Simulation summary

PBEsol predicts that a neutral missing Sr atom (v_Sr) in Sr2ZrRuO6 [#87] (calculated in a cell of 30 atoms) (remark: doubtful: the cell isn't fully relaxed) has a density of electronic states g(E) within roughly 0.4 eV on either side of the Fermi level of 0.289 states/eV per atom, a spin polarization near the Fermi level of -2.21 %, a M_tot per cell of 7.577 μB and a largest local spin magnetic moment μ_spin of 1.677 μB.

optB88-vdW gives a neutral Al interstitial (Al_i) in GaAlNAs [#156] (calculated in a cell of 36 atoms) a density of electronic states g(E) within roughly 0.4 eV on either side of the Fermi level of 0.148 states/eV per atom.

r2SCAN+D3(BJ) predicts that As substituting for Te (As_Te) (next to 3 Ta) in TaW3S6Te2 [#156] (substitution level 1/6) has a density of electronic states g(E) within roughly 0.4 eV on either side of the Fermi level of 0.246 states/eV per atom.

AM05 predicts that vanadium substituting for Ti in ordered Hf0.5Ti0.5Si [#26] (substitution level 1/8) has a density of electronic states g(E) within roughly 0.4 eV on either side of the Fermi level of 0.392 states/eV per atom.

r2SCAN gives Th3In5 [#63] a density of electronic states g(E) within roughly 0.4 eV on either side of the Fermi level of 0.490 states/eV per atom.

r2SCAN gives a neutral missing Nb atom (v_Nb) in C15 NbCr2 [#227] (calculated in a cell of 24 atoms) (remark: doubtful: the average over energy may be far from the value at the Fermi level itself, and can even change the other way) a density of electronic states g(E) within roughly 0.4 eV on either side of the Fermi level of 0.798 states/eV per atom.

PBEsol gives Ag substituting for Ru (Ag_Ru) in RuIr [#166] (substitution level 1/16) a density of electronic states g(E) within roughly 0.4 eV on either side of the Fermi level of 0.939 states/eV per atom.

PBE predicts that Ga substituting for Si (Ga_Si) (next to 5 Si and 5 W) in W3GeSi5 [#44] (substitution level 1/15) has a density of electronic states g(E) within roughly 0.4 eV on either side of the Fermi level of 0.192 states/eV per atom.

PBEsol gives CSi7 [#115] a density of electronic states g(E) within roughly 0.4 eV on either side of the Fermi level of 0.091 states/eV per atom.

PBEsol predicts that a neutral Mo-on-Ta antisite in TaMoN2 [P-6m2] (36-atom cell) has a density of electronic states g(E) within roughly 0.4 eV on either side of the Fermi level of 0.436 states/eV per atom.

r2SCAN+rVV10 gives W substituting for Ta (W_Ta) (site 1 of 2) in ordered Ta0.6Nb0.4C [#12] (x_W = 16.7%) a density of electronic states g(E) within roughly 0.4 eV on either side of the Fermi level of 0.328 states/eV per atom.

SCAN predicts that neutral Al on the Ga site (Al_Ga) in GaAl2NAs2 [#44] (calculated in a cell of 30 atoms) has a density of electronic states g(E) within roughly 0.4 eV on either side of the Fermi level of 0.026 states/eV per atom.